PBEsol on HSE06 geometries predicts that a Ru dopant on a Si site (Ru_Si) in 3C-carborundum in No. 216 (3C polytype, charge +1, spin 1/2, about D2d symmetry, nucleus: Si with 4 C at 1.88 to 1.90 Å, 3.12 Å from the atom with the most spin, mean of 8 alike) (remark: the isotropic part lacks core polarization) has an isotropic ²⁹Si hyperfine coupling a of -7.29 MHz and an axial ²⁹Si hyperfine coupling b (A∥ = a + 2b) of -1.34 MHz.
PBEsol ΔSCF on r2SCAN+rVV10 geometries gives a Hf atom (in C4H13HfN2O; bonded to 2 N and O, and to 2 O of the surface) of the adsorbed product of the step O-Hf(NMe2)3* + H2O → O-Hf(NMe2)2(OH)* + HNMe2 (earlier: Hf(NMe2)4 binds at O-H and loses NMe2 as HNMe2) on hydroxylated (-111) face of monoclinic-phase ZrO₂ bearing 4.5 bridging OH groups per square nanometer (coverage 0.75 per nm²) (remark: not checked against measurements; the product may have lower forms; less sure for a transition metal in a compound) a core-level Hf 4f7/2 binding-energy shift (relative to Hf bonded to 4 N in gaseous Hf(NMe2)4) of 0.15 eV.
HSE06//r2SCAN+rVV10 gives the reaction Cl(surface) + HF(g) → F(surface) + HCl(g) on Ge(100)-(2×1):Cl (one Cl on each dimer atom) with 6.3 Cl per nm² replaced by F (1.28 nm² cell) (remark: r2SCAN+rVV10 missed its lab check on metals) a mean reaction energy (from zero up to this coverage) of 0.34 eV and a mean reaction energy (from 4.7 per nm² up to this coverage) of 0.35 eV.
rev-vdW-DF2//r2SCAN+rVV10 predicts that the reaction O-AlMeCl* + OH → O-AlMe(OH)* + Cl (ligand's substitution by a radical; following O-H* + AlMe2Cl → O-AlMeCl* + CH4; the grafted Al is bonded to one O and one OH of the surface) on α-cristobalite SiO2(101) with 4.9 single silanols per nm² (1.63 nm² cell) (remark: not checked against measurements) has a reaction energy (from the separated reactants to the separated products) of -0.68 eV, a reaction energy (from the separated reactants to the adsorbed products, before desorption) of -1.26 eV and a desorption energy of the gaseous product of 0.58 eV.
LDA predicts that a bilayer of ZrSSe (Se-Zr-S from the bottom) on HfSe2 in AbC CaB stacking (sites lettered from the bottom, anions in capitals, strained to a common lattice) (remark: not checked against measurements; rough, as the gap is nearly or fully closed) has an energy relative to AbC AbC stacking of 92.11 meV per unit cell, an interlayer spacing between the facing atomic planes of 3.488 Å and an electrostatic potential step (vacuum above minus below) of 32.8 mV.
r²SCAN gives a Ga atom (neighbours O at 1.80, 1.85, 1.85 and 1.91 Å; nearest metal Zn at 2.85 Å; 2.08 Å from the defect) at an O vacancy (charge +2; the missing O was bonded to 3 Ga and 1 Zn; nearest metals Ga at 2.1 Å, Ga at 2.3 Å, Ga at 2.3 Å, Zn at 2.4 Å and Ga at 3.0 Å) in amorphous In-Ga-Zn-O (In:Ga:Zn = 1:3:2) (remark: not checked against measurements; a learned potential made the glass; without the cell's charged background, about 0.2 eV higher per unit of positive charge; with the core hole its sign may differ) an initial-state Ga 1s binding-energy shift (relative to its element's mean in the defect-free film) of 0.77 eV and an initial-state Ga 1s binding-energy shift (relative to the same atom without the defect) of 0.70 eV.
PBEsol on r2SCAN geometries gives one impact of a neutral 50 eV Ar atom on bare Mo(110) (incident along the normal, on a line that passes 1.56 Å from Mo at the top and 1.68 Å from Mo at the top, slab at 0 K, at the moment of the greatest force on the projectile) (remark: not checked against measurements; one trajectory, not a mean) a potential energy (relative to the slab at rest and the projectile far away) of 27.60 eV.
r²SCAN predicts that a Ga atom (bonded to 4 O; to 5 O without the defect; 2.26 Å from the defect) at an O vacancy holding two H (charge +2; as one H on metal and a hydroxyl; the missing O was bonded to 3 Ga; nearest metals Ga at 1.9 Å, Ga at 2.2 Å, Ga at 2.3 Å, In at 3.5 Å and Ga at 3.7 Å) in In-Ga-O in the amorphous phase (In:Ga at. ratio 1:5) (remark: such values missed their lab check; a learned potential made the glass; the sign means little, as η is near 1) has a quadrupole coupling C_Q of ⁷¹Ga of 18.6 MHz and a field-gradient asymmetry η of 0.98.
r2SCAN+rVV10 predicts that the band of the antisymmetric C-H stretch of CH3 bonded to N (the lower in wavenumber of 2 such; 8 modes per cell) at the reacting site after the step O-H* + Hf(NMe2)4 → O-Hf(NMe2)3* + HNMe2 on Si₀.₅Ge₀.₅(100) with OH on the Si atom and H on the Ge atom of every dimer, alternating sides along the row (1.2 nm² cell) (remark: one random arrangement of the alloy; the product may have lower forms) has a harmonic wavenumber (intensity-weighted mean) of 2984 cm-1, an anharmonic wavenumber (Morse estimate) of 2852 cm-1 and a harmonic wavenumber with D in place of H of 2210 cm-1.
ωB97M-V/SMD//B3LYP-D4 gives HF-mediated In–P bond scission in the InP model cluster In(OH)₂(H₂O)-PH₂ in water (4 further explicit waters, etchant at 1 mol/L, a path on which the metal first binds the new group) (remark: this method missed its lab check; includes the metal's uptake of water; the metal may hold too few waters) a Gibbs energy of the reactant complex relative to the separated reactants (25 °C) of -25.5 kJ/mol, a Gibbs energy of the first transition state relative to the separated reactants (H transfer, 25 °C) of 44.4 kJ/mol, a Gibbs energy of the first intermediate relative to the separated reactants (with the bond whole and no new group other than water on the metal, 25 °C) of 4.2 kJ/mol, a Gibbs energy of the second transition state relative to the separated reactants (In-F forms, 25 °C) of 34.7 kJ/mol, a Gibbs energy of the second intermediate relative to the separated reactants (with the bond whole and a new group other than water on the metal, 25 °C) of -7.2 kJ/mol and a Gibbs energy of the third transition state relative to the separated reactants (In-P breaks, 25 °C) of -2.5 kJ/mol.
r²SCAN predicts that the recoil ejection of HfF from the surface of rearranged form of amorphous HfO2 with F, then modified (O replaced by 2 F: 1.7 per nm²) (kick along the outward normal to the group HfF as a whole, which has 5 Hf-O and 2 Hf-F bonds to the surface and whose Hf lies 3.35 Å below the highest atom, 1.19 nm² cell at 0 K) (remark: a learned potential made the glass) has a mean length of its Hf-O bonds to the surface (before the kick) of 2.37 Å, a mean length of its Hf-F bonds to the surface (before the kick) of 2.15 Å, a Hf-F bond length within the group (before the kick) of 1.91 Å, a total Bader charge of the group (before the kick) of 2.00 e, a Bader charge of the kicked Hf (before the kick) of 2.69 e and a mean Bader charge of the F bonded to it (before the kick) of -0.73 e.
HSE06 on r2SCAN geometries gives a Ga atom (bonded to 4 O; 3.14 Å from the defect) at interstitial H (charge -1; as H on metal; nearest metals Ga at 1.6 Å, Ga at 2.5 Å, Zn at 2.6 Å, Ga at 2.9 Å and Ga at 3.1 Å) in Ga-Zn-O in the amorphous phase (Ga:Zn at. ratio 2:1) (remark: such values missed their lab check; a learned potential made the glass; usually not the lowest form at this charge) a quadrupole coupling C_Q of ⁷¹Ga of 12.2 MHz.
r²SCAN gives a Ga atom (bonded to 5 O at 1.91 to 2.06 Å) in Ga-Zn-O in the amorphous phase (Ga:Zn at. ratio 5:1) (defect-free, quenched sample 4) (remark: such values missed their lab check; a learned potential made the glass) a quadrupole coupling C_Q of ⁷¹Ga of -5.7 MHz and a field-gradient asymmetry η of 0.39.
r²SCAN predicts that cubic BN (F-43m) containing 1.3×10²¹ cm⁻³ substitutional Se on N sites (1.56% site fraction) (periodic array of neutral dopants, at the undoped r2SCAN lattice, no spin-orbit coupling) (remark: not checked against measurements) has a dopant scattering potential for electrons (rms matrix element times cell volume, between states 1.74 Å⁻¹ apart and 0.00 eV from the band edge) of 52 eV Å³.
LAK on r2SCAN geometries predicts that Si3Ge (P-4m2) with Pb on 6.25% of the Ge sites (7.5×10²⁰ cm⁻³) (ordered alloy, periodic array of neutral dopants, at the undoped r2SCAN lattice, no spin-orbit coupling) (remark: not checked against measurements) has an energy of the conduction valley at 0.33 of the way from Γ to Z relative to the band edge (undoped host) of 0.156 eV and a change on doping in the energy of the conduction valley at 0.33 of the way from Γ to Z relative to the band edge of 0.046 eV.
r2SCAN ΔSCF predicts that an O atom (neighbours Ga at 1.83 Å (which has 4 O), Ga at 1.99 Å (5 O), Zn at 2.05 Å (4 O), Zn at 2.43 Å (5 O)) in Ga-Zn-O in the amorphous phase (Ga:Zn at. ratio 1:2) (defect-free, quenched sample 6) (remark: not checked against measurements; a learned potential made the glass) has a core-level O 1s binding-energy shift (relative to its element's mean in the defect-free film) of -0.18 eV.